Calculated properties

compound; symmetry; system; method; remark; formation energy E_f [eV]
α-GeSe; Pnma, #62; neutral Ge-on-Se antisite defect (Ge_Se), 32-atom supercell, Se-rich conditions; DFT-LDA; doubtful: it includes the strain energy of another functional's geometry; 2.39
tetragonal Al5Sb4Bi; I-4m2, #119; neutral interstitial Bi (Bi_i), 50-atom host supercell, chemical potentials taken from the elemental phases; r2SCAN+D4; doubtful: it includes the strain energy of another functional's geometry; 3.43
GeSi2; Cm; neutral Ge interstitial, 36-atom cell, Ge-rich; SCAN; doubtful: it includes the strain energy of another functional's geometry; 3.49
orthorhombic ZrTiGe2; Pmma, #51; neutral Ge-on-Zr antisite defect (Ge_Zr), 32-atom host supercell, chemical potentials taken from the elemental phases; BLYP; doubtful: it includes the strain energy of another functional's geometry; 2.51
orthorhombic WMo3Se4Te4; Imm2, #44; neutral W-on-Mo antisite defect (W_Mo) (next to 3 Se and 3 Te), 24-atom host supercell, chemical potentials taken from the elemental phases; rVV10; -; 0.51
tetragonal InAl2Sb3; I-4m2, #119; neutral H interstitial defect (H_i), 30-atom host supercell, chemical potentials taken from the elemental phases; TPSS; doubtful: it includes the strain energy of another functional's geometry; 1.47
Cu4SbAs; P4mm; neutral Cu vacancy (next to 1 As, 4 Cu and 4 Sb), 24-atom cell, from the pure elements; DFT (PBEsol); doubtful; 0.06
delta′-NbN; P63/mmc; neutral Nb vacancy, 36-atom cell, N-rich; DFT (PBE); -; -0.30
hexagonal W2MoN3; P-6m2, #187; neutral Mo-site vacancy (V_Mo), in-plane strain: +2% biaxial, plane: (0001), cell size: 24 atoms, μi = μi(pure element); DFT (PBEsol); -; -0.92
rhombohedral Al2O3; R-3, #148; neutral Al-site vacancy (V_Al) (site 1 of 3), 40-atom supercell, Al-rich conditions; SCAN; doubtful: it includes the strain energy of another functional's geometry; 13.28
orthorhombic CaCu2O3; Pmmn, #59; neutral Cu-site vacancy (V_Cu), 24-atom host supercell, chemical potentials taken from the elemental phases; DFT (PBE); -; 1.11
trigonal WMo3SeTe7; P3m1, #156; neutral W-on-Te antisite defect (W_Te) (site 5 of 7), 36-atom host supercell, chemical potentials taken from the elemental phases; rVV10; -; 4.29
cubic BAs; F-43m, #216; neutral As-site vacancy (V_As), 32-atom supercell, As-rich conditions; DFT (r2SCAN); -; 5.91
trigonal Sn2S2TeSe; P3m1, #156; neutral Se-site vacancy (V_Se) (site 2 of 2), 36-atom host supercell, chemical potentials taken from the elemental phases; DFT-LDA; doubtful: it includes the strain energy of another functional's geometry; 1.32
hexagonal WMoSe2Te2; P-6m2, #187; neutral Se-site vacancy (V_Se), -0.75% biaxial strain in the (0001) plane of the ordered structure, 24-atom supercell, referenced to the pure elements; rev-vdW-DF2; -; 3.26
hexagonal TaMoCN; P-6m2, #187; neutral C-site vacancy (V_C), 32-atom host supercell, chemical potentials taken from the elemental phases; DFT (r2SCAN); -; 1.39